Relaxed structures from a DFT study of Si2Cl6 adsorbed on Co/Si-terminated CoSi(100) precovered with 13.7 Si per nm²

They can include metastable forms and reference structures, such as a clean host or a free molecule. Learned potentials proposed many of the starting structures, and made any amorphous part.

A slab (Cl6Co48Si66), relaxed in rev-vdW-DF2 with the first 48 atoms held:
120
Lattice="12.4992 0 0 -3.1248 9.3744 0 0 0 30" pbc="T T F"
Co 0 2.219 6
Co 6.25 2.219 6
Co 3.125 5.344 6
Co 9.374 5.344 6
Co 0 8.469 6
Co 6.25 8.469 6
Si 0.983 0 6.055
Si 7.232 0 6.055
Si 4.107 3.125 6.055
Si 10.357 3.125 6.055
Si 0.983 6.25 6.055
Si 7.232 6.25 6.055
Si 4.687 0.58 6.874
Si 10.937 0.58 6.874
Co 2.468 1.562 6.929
Co 8.718 1.562 6.929
Si 1.562 3.704 6.874
Si 7.812 3.704 6.874
Co -0.657 4.687 6.929
Co 5.593 4.687 6.929
Si -1.562 6.829 6.874
Si 4.687 6.829 6.874
Co 2.468 7.812 6.929
Co 8.718 7.812 6.929
Co 4.687 2.468 8.21
Co 10.937 2.468 8.21
Co 1.562 5.593 8.21
Co 7.812 5.593 8.21
Co -1.562 8.718 8.21
Co 4.687 8.718 8.21
Si 0.58 1.562 8.264
Si 6.829 1.562 8.264
Si 3.704 4.687 8.264
Si 9.954 4.687 8.264
Si 0.58 7.812 8.264
Si 6.829 7.812 8.264
Co 5.344 0 9.139
Co 11.594 0 9.139
Si 3.125 0.983 9.084
Si 9.374 0.983 9.084
Co 2.219 3.125 9.139
Co 8.469 3.125 9.139
Si 0 4.107 9.084
Si 6.25 4.107 9.084
Co -0.906 6.25 9.139
Co 5.344 6.25 9.139
Si 3.125 7.232 9.084
Si 9.374 7.232 9.084
Co 0.011 2.221 10.407
Co 6.267 2.22 10.406
Co 3.125 5.335 10.437
Co 9.371 5.335 10.433
Co -0.005 8.462 10.431
Co 6.243 8.456 10.429
Si 0.985 0.015 10.505
Si 7.237 0.012 10.505
Si 4.12 3.126 10.471
Si 10.362 3.133 10.483
Si 0.981 6.244 10.485
Si 7.231 6.239 10.478
Si 4.695 0.584 11.262
Si 10.939 0.588 11.264
Si 1.558 3.689 11.296
Si 7.809 3.679 11.304
Co -0.651 4.704 11.346
Si 4.682 6.846 11.298
Si -1.573 6.856 11.291
Co 2.492 7.808 11.31
Co 8.736 7.799 11.307
Co 2.447 1.576 11.362
Co 8.696 1.571 11.376
Co 5.609 4.698 11.353
Co 4.721 2.451 12.581
Co 10.964 2.463 12.595
Co 1.528 5.505 12.648
Si 3.737 4.611 12.683
Co 7.802 5.492 12.66
Si 0.61 7.765 12.731
Si 6.843 7.755 12.718
Co 4.72 8.742 12.726
Co -1.53 8.774 12.726
Si 0.596 1.605 12.846
Si 9.992 4.641 12.751
Si 6.853 1.586 12.857
Co 8.47 9.266 13.422
Si 3.238 0.921 13.452
Si 9.487 0.918 13.464
Co -0.961 6.298 13.489
Si 9.331 7.137 13.452
Si 3.08 7.185 13.463
Co 2.218 9.283 13.452
Si 6.184 4.035 13.592
Si -0.021 4.074 13.573
Co 5.286 6.283 13.552
Co 2.266 3.083 13.691
Co 8.475 3.107 13.725
Si 2.75 5.233 14.828
Si 8.375 5.227 14.918
Si -0.858 7.92 15.119
Si 5.419 7.911 15.148
Si 0.464 0.112 15.192
Si 3.54 9.367 15.275
Si 7.392 9.292 15.524
Si 9.716 2.186 15.63
Si 3.457 2.256 15.618
Si -1.864 5.784 15.615
Si 1.117 9.309 15.562
Si 7.416 2.219 15.687
Si 1.15 2.369 15.694
Si -0.885 3.617 15.764
Si 6.144 5.706 15.767
Si 5.456 3.504 15.926
Cl 1.018 6.082 18.096
Cl 8.749 6.875 18.524
Cl -1.314 9.183 18.721
Cl -1.268 3.94 19.325
Si -2.068 7.459 19.544
Si -0.395 5.788 19.554
Cl 0.549 5.844 21.371
Cl -2.609 7.832 21.485

A slab (Cl6Co48Si66), relaxed in rev-vdW-DF2 with the first 48 atoms held:
120
Lattice="12.4992 0 0 -3.1248 9.3744 0 0 0 30" pbc="T T F"
Co 0 2.219 6
Co 6.25 2.219 6
Co 3.125 5.344 6
Co 9.374 5.344 6
Co 0 8.469 6
Co 6.25 8.469 6
Si 0.983 0 6.055
Si 7.232 0 6.055
Si 4.107 3.125 6.055
Si 10.357 3.125 6.055
Si 0.983 6.25 6.055
Si 7.232 6.25 6.055
Si 4.687 0.58 6.874
Si 10.937 0.58 6.874
Co 2.468 1.562 6.929
Co 8.718 1.562 6.929
Si 1.562 3.704 6.874
Si 7.812 3.704 6.874
Co -0.657 4.687 6.929
Co 5.593 4.687 6.929
Si -1.562 6.829 6.874
Si 4.687 6.829 6.874
Co 2.468 7.812 6.929
Co 8.718 7.812 6.929
Co 4.687 2.468 8.21
Co 10.937 2.468 8.21
Co 1.562 5.593 8.21
Co 7.812 5.593 8.21
Co -1.562 8.718 8.21
Co 4.687 8.718 8.21
Si 0.58 1.562 8.264
Si 6.829 1.562 8.264
Si 3.704 4.687 8.264
Si 9.954 4.687 8.264
Si 0.58 7.812 8.264
Si 6.829 7.812 8.264
Co 5.344 0 9.139
Co 11.594 0 9.139
Si 3.125 0.983 9.084
Si 9.374 0.983 9.084
Co 2.219 3.125 9.139
Co 8.469 3.125 9.139
Si 0 4.107 9.084
Si 6.25 4.107 9.084
Co -0.906 6.25 9.139
Co 5.344 6.25 9.139
Si 3.125 7.232 9.084
Si 9.374 7.232 9.084
Co 0.011 2.221 10.407
Co 6.267 2.22 10.406
Co 3.125 5.335 10.437
Co 9.371 5.335 10.433
Co -0.005 8.462 10.431
Co 6.243 8.456 10.429
Si 0.985 0.015 10.505
Si 7.237 0.012 10.505
Si 4.12 3.126 10.471
Si 10.362 3.133 10.483
Si 0.981 6.244 10.484
Si 7.231 6.239 10.478
Si 4.695 0.584 11.262
Si 10.939 0.588 11.264
Si 1.558 3.689 11.296
Si 7.809 3.679 11.305
Co -0.651 4.704 11.346
Si 4.681 6.846 11.298
Si -1.573 6.856 11.291
Co 2.492 7.808 11.31
Co 8.736 7.799 11.307
Co 2.447 1.576 11.362
Co 8.696 1.571 11.376
Co 5.609 4.698 11.353
Co 4.721 2.45 12.581
Co 10.964 2.463 12.595
Co 1.528 5.505 12.648
Si 3.737 4.611 12.683
Co 7.802 5.492 12.66
Si 0.61 7.765 12.731
Si 6.843 7.755 12.718
Co 4.72 8.742 12.726
Co -1.53 8.774 12.726
Si 0.596 1.605 12.846
Si 9.992 4.641 12.751
Si 6.853 1.586 12.857
Co 8.47 9.266 13.422
Si 3.238 0.921 13.452
Si 9.487 0.918 13.464
Co -0.961 6.298 13.489
Si 9.331 7.137 13.452
Si 3.08 7.185 13.463
Co 2.218 9.283 13.452
Si 6.184 4.035 13.592
Si -0.021 4.074 13.573
Co 5.286 6.283 13.552
Co 2.266 3.083 13.691
Co 8.474 3.107 13.725
Si 2.751 5.233 14.827
Si 8.375 5.227 14.918
Si -0.858 7.92 15.119
Si 5.419 7.911 15.148
Si 0.464 0.113 15.192
Si 3.54 9.366 15.275
Si 7.392 9.291 15.524
Si 9.716 2.186 15.63
Si 3.457 2.256 15.618
Si -1.864 5.783 15.614
Si 1.117 9.309 15.562
Si 7.416 2.218 15.687
Si 1.15 2.369 15.694
Si -0.885 3.617 15.764
Si 6.144 5.705 15.767
Si 5.456 3.504 15.926
Cl 1.018 6.086 18.09
Cl 8.75 6.878 18.527
Cl -1.315 9.185 18.721
Cl -1.264 3.942 19.324
Si -2.066 7.461 19.544
Si -0.392 5.791 19.551
Cl 0.557 5.85 21.366
Cl -2.604 7.833 21.486

A slab (Cl6Co48Si66), relaxed in rev-vdW-DF2 with the first 48 atoms held:
120
Lattice="12.4992 0 0 -3.1248 9.3744 0 0 0 30" pbc="T T F"
Co 0 2.219 6
Co 6.25 2.219 6
Co 3.125 5.344 6
Co 9.374 5.344 6
Co 0 8.469 6
Co 6.25 8.469 6
Si 0.983 0 6.055
Si 7.232 0 6.055
Si 4.107 3.125 6.055
Si 10.357 3.125 6.055
Si 0.983 6.25 6.055
Si 7.232 6.25 6.055
Si 4.687 0.58 6.874
Si 10.937 0.58 6.874
Co 2.468 1.562 6.929
Co 8.718 1.562 6.929
Si 1.562 3.704 6.874
Si 7.812 3.704 6.874
Co -0.657 4.687 6.929
Co 5.593 4.687 6.929
Si -1.562 6.829 6.874
Si 4.687 6.829 6.874
Co 2.468 7.812 6.929
Co 8.718 7.812 6.929
Co 4.687 2.468 8.21
Co 10.937 2.468 8.21
Co 1.562 5.593 8.21
Co 7.812 5.593 8.21
Co -1.562 8.718 8.21
Co 4.687 8.718 8.21
Si 0.58 1.562 8.264
Si 6.829 1.562 8.264
Si 3.704 4.687 8.264
Si 9.954 4.687 8.264
Si 0.58 7.812 8.264
Si 6.829 7.812 8.264
Co 5.344 0 9.139
Co 11.594 0 9.139
Si 3.125 0.983 9.084
Si 9.374 0.983 9.084
Co 2.219 3.125 9.139
Co 8.469 3.125 9.139
Si 0 4.107 9.084
Si 6.25 4.107 9.084
Co -0.906 6.25 9.139
Co 5.344 6.25 9.139
Si 3.125 7.232 9.084
Si 9.374 7.232 9.084
Co 0.011 2.221 10.405
Co 6.267 2.22 10.406
Co 3.124 5.334 10.437
Co 9.373 5.337 10.433
Co -0.006 8.46 10.431
Co 6.243 8.456 10.429
Si 0.985 0.014 10.504
Si 7.237 0.012 10.505
Si 4.12 3.124 10.472
Si 10.363 3.135 10.481
Si 0.98 6.242 10.486
Si 7.232 6.241 10.478
Si 4.694 0.585 11.261
Si 10.94 0.588 11.264
Si 1.555 3.689 11.297
Si 7.811 3.681 11.303
Co -0.651 4.704 11.347
Si 4.681 6.846 11.297
Si -1.572 6.856 11.294
Co 2.491 7.807 11.31
Co 8.737 7.801 11.31
Co 2.447 1.574 11.36
Co 8.695 1.572 11.374
Co 5.608 4.698 11.351
Co 4.723 2.45 12.586
Co 10.961 2.465 12.586
Si 3.735 4.611 12.678
Co 1.523 5.502 12.653
Co 7.808 5.496 12.657
Si 0.609 7.761 12.73
Si 6.844 7.758 12.72
Co 4.72 8.745 12.726
Co -1.532 8.772 12.725
Si 0.591 1.607 12.843
Si 9.994 4.642 12.752
Si 6.856 1.587 12.86
Si 3.235 0.92 13.449
Co 2.217 9.282 13.445
Co 8.47 9.27 13.427
Si 9.488 0.922 13.461
Co -0.963 6.296 13.497
Si 9.33 7.14 13.457
Si 3.08 7.183 13.462
Si 6.192 4.044 13.578
Si -0.029 4.066 13.589
Co 5.287 6.286 13.55
Co 2.263 3.083 13.687
Co 8.478 3.11 13.722
Si 2.753 5.224 14.822
Si 8.374 5.231 14.921
Si -0.86 7.934 15.115
Si 5.421 7.909 15.149
Si 0.451 0.12 15.208
Si 3.552 9.37 15.254
Si 7.387 9.302 15.532
Si 9.731 2.208 15.618
Si 3.454 2.256 15.61
Si -1.867 5.801 15.633
Si 1.12 9.314 15.552
Si 7.429 2.216 15.691
Si 1.149 2.38 15.693
Si -0.871 3.644 15.815
Si 6.143 5.705 15.776
Si 5.459 3.499 15.883
Cl 1.534 6.468 17.993
Cl -0.835 8.717 18.801
Cl 4.33 8.917 18.874
Cl 5.085 1.909 19.053
Si 0.907 7.816 19.407
Si 5.695 0.085 19.777
Cl 0.554 6.812 21.157
Cl 6.019 0.275 21.791

A slab (Cl6Co48Si66), relaxed in rev-vdW-DF2 with the first 48 atoms held:
120
Lattice="12.4992 0 0 -3.1248 9.3744 0 0 0 30" pbc="T T F"
Co 0 2.219 6
Co 6.25 2.219 6
Co 3.125 5.344 6
Co 9.374 5.344 6
Co 0 8.469 6
Co 6.25 8.469 6
Si 0.983 0 6.055
Si 7.232 0 6.055
Si 4.107 3.125 6.055
Si 10.357 3.125 6.055
Si 0.983 6.25 6.055
Si 7.232 6.25 6.055
Si 4.687 0.58 6.874
Si 10.937 0.58 6.874
Co 2.468 1.562 6.929
Co 8.718 1.562 6.929
Si 1.562 3.704 6.874
Si 7.812 3.704 6.874
Co -0.657 4.687 6.929
Co 5.593 4.687 6.929
Si -1.562 6.829 6.874
Si 4.687 6.829 6.874
Co 2.468 7.812 6.929
Co 8.718 7.812 6.929
Co 4.687 2.468 8.21
Co 10.937 2.468 8.21
Co 1.562 5.593 8.21
Co 7.812 5.593 8.21
Co -1.562 8.718 8.21
Co 4.687 8.718 8.21
Si 0.58 1.562 8.264
Si 6.829 1.562 8.264
Si 3.704 4.687 8.264
Si 9.954 4.687 8.264
Si 0.58 7.812 8.264
Si 6.829 7.812 8.264
Co 5.344 0 9.139
Co 11.594 0 9.139
Si 3.125 0.983 9.084
Si 9.374 0.983 9.084
Co 2.219 3.125 9.139
Co 8.469 3.125 9.139
Si 0 4.107 9.084
Si 6.25 4.107 9.084
Co -0.906 6.25 9.139
Co 5.344 6.25 9.139
Si 3.125 7.232 9.084
Si 9.374 7.232 9.084
Co 0.011 2.221 10.407
Co 6.267 2.22 10.406
Co 3.124 5.334 10.437
Co 9.371 5.335 10.433
Co -0.005 8.461 10.431
Co 6.244 8.456 10.429
Si 0.985 0.014 10.505
Si 7.237 0.012 10.505
Si 4.12 3.126 10.472
Si 10.362 3.134 10.482
Si 0.98 6.243 10.485
Si 7.231 6.24 10.479
Si 4.696 0.584 11.261
Si 10.939 0.588 11.264
Si 1.557 3.689 11.296
Si 7.808 3.68 11.304
Co -0.651 4.704 11.347
Si 4.682 6.846 11.297
Si -1.573 6.856 11.292
Co 2.492 7.807 11.309
Co 8.737 7.8 11.309
Co 2.447 1.576 11.362
Co 8.696 1.572 11.374
Co 5.607 4.698 11.353
Co 4.721 2.451 12.582
Co 10.963 2.463 12.591
Si 3.736 4.613 12.687
Co 1.525 5.503 12.652
Co 7.802 5.493 12.66
Si 0.611 7.763 12.73
Si 6.844 7.756 12.719
Co 4.721 8.743 12.724
Co -1.53 8.774 12.726
Si 0.595 1.606 12.846
Si 9.992 4.641 12.751
Si 6.854 1.587 12.858
Si 3.239 0.92 13.449
Co 2.221 9.281 13.448
Co 8.471 9.268 13.424
Si 9.487 0.92 13.461
Co -0.961 6.298 13.492
Si 9.331 7.138 13.455
Si 3.081 7.182 13.462
Si 6.184 4.036 13.593
Si -0.025 4.069 13.58
Co 5.284 6.285 13.551
Co 2.267 3.084 13.691
Co 8.475 3.108 13.723
Si 2.726 5.23 14.832
Si 8.377 5.227 14.919
Si -0.858 7.929 15.114
Si 0.458 0.117 15.201
Si 5.419 7.91 15.15
Si 3.542 9.369 15.273
Si 7.388 9.3 15.522
Si 9.724 2.2 15.619
Si 3.463 2.258 15.612
Si -1.864 5.793 15.62
Si 1.12 9.311 15.554
Si 7.423 2.218 15.691
Si 1.155 2.373 15.698
Si -0.874 3.631 15.784
Si 6.146 5.704 15.761
Si 5.463 3.503 15.931
Cl 0.855 6.253 18.208
Cl 8.539 7.064 18.436
Cl -0.777 9.135 18.774
Cl 10.062 4.157 19.142
Si -0.461 7.22 19.449
Si 9.936 6.149 19.628
Cl 0.382 7.302 21.315
Cl 9.311 6.311 21.573

A slab (Cl6Co48Si66), relaxed in rev-vdW-DF2 with the first 48 atoms held:
120
Lattice="12.4992 0 0 -3.1248 9.3744 0 0 0 30" pbc="T T F"
Co 0 2.219 6
Co 6.25 2.219 6
Co 3.125 5.344 6
Co 9.374 5.344 6
Co 0 8.469 6
Co 6.25 8.469 6
Si 0.983 0 6.055
Si 7.232 0 6.055
Si 4.107 3.125 6.055
Si 10.357 3.125 6.055
Si 0.983 6.25 6.055
Si 7.232 6.25 6.055
Si 4.687 0.58 6.874
Si 10.937 0.58 6.874
Co 2.468 1.562 6.929
Co 8.718 1.562 6.929
Si 1.562 3.704 6.874
Si 7.812 3.704 6.874
Co -0.657 4.687 6.929
Co 5.593 4.687 6.929
Si -1.562 6.829 6.874
Si 4.687 6.829 6.874
Co 2.468 7.812 6.929
Co 8.718 7.812 6.929
Co 4.687 2.468 8.21
Co 10.937 2.468 8.21
Co 1.562 5.593 8.21
Co 7.812 5.593 8.21
Co -1.562 8.718 8.21
Co 4.687 8.718 8.21
Si 0.58 1.562 8.264
Si 6.829 1.562 8.264
Si 3.704 4.687 8.264
Si 9.954 4.687 8.264
Si 0.58 7.812 8.264
Si 6.829 7.812 8.264
Co 5.344 0 9.139
Co 11.594 0 9.139
Si 3.125 0.983 9.084
Si 9.374 0.983 9.084
Co 2.219 3.125 9.139
Co 8.469 3.125 9.139
Si 0 4.107 9.084
Si 6.25 4.107 9.084
Co -0.906 6.25 9.139
Co 5.344 6.25 9.139
Si 3.125 7.232 9.084
Si 9.374 7.232 9.084
Co 0.011 2.221 10.407
Co 6.267 2.22 10.406
Co 3.124 5.335 10.437
Co 9.372 5.335 10.434
Co -0.005 8.462 10.432
Co 6.243 8.455 10.428
Si 0.986 0.014 10.505
Si 7.237 0.012 10.505
Si 4.12 3.126 10.472
Si 10.363 3.134 10.482
Si 0.981 6.244 10.486
Si 7.231 6.239 10.478
Si 4.696 0.584 11.263
Si 10.939 0.589 11.262
Si 1.558 3.69 11.296
Si 7.808 3.679 11.305
Co -0.65 4.705 11.347
Si 4.681 6.845 11.296
Si -1.572 6.856 11.293
Co 2.492 7.808 11.312
Co 8.738 7.799 11.308
Co 2.449 1.576 11.362
Co 8.696 1.571 11.371
Co 5.607 4.697 11.351
Co 4.722 2.451 12.583
Co 10.963 2.465 12.592
Si 3.737 4.615 12.687
Si 9.993 4.643 12.75
Co 1.525 5.503 12.652
Co 7.804 5.495 12.659
Si 0.611 7.764 12.734
Si 6.845 7.755 12.716
Co 4.72 8.743 12.724
Co -1.529 8.775 12.727
Si 0.595 1.608 12.842
Si 6.854 1.587 12.859
Co 8.47 9.269 13.419
Si 3.24 0.92 13.453
Si 9.486 0.918 13.456
Co -0.961 6.298 13.495
Co 5.285 6.286 13.549
Si 9.332 7.14 13.455
Si 3.082 7.182 13.464
Co 2.22 9.281 13.454
Si 6.186 4.036 13.591
Si -0.025 4.071 13.582
Co 2.269 3.084 13.689
Co 8.476 3.112 13.715
Si 2.723 5.23 14.833
Si 8.384 5.226 14.918
Si -0.854 7.921 15.127
Si 5.426 7.916 15.145
Si 0.467 0.113 15.183
Si 3.549 9.373 15.271
Si 7.394 9.304 15.525
Si 9.733 2.21 15.596
Si 3.466 2.26 15.613
Si -1.856 5.788 15.628
Si 1.123 9.312 15.565
Si 7.433 2.222 15.692
Si 1.159 2.368 15.688
Si -0.862 3.63 15.795
Si 6.145 5.705 15.75
Si 5.468 3.503 15.931
Cl 8.428 6.796 18.483
Cl 1.18 0.003 18.799
Cl 5.482 9.157 18.801
Cl 10.725 2.372 19.097
Si 8.945 8.414 19.631
Si 10.227 0.515 19.822
Cl 9.473 7.749 21.494
Cl 9.715 0.709 21.795
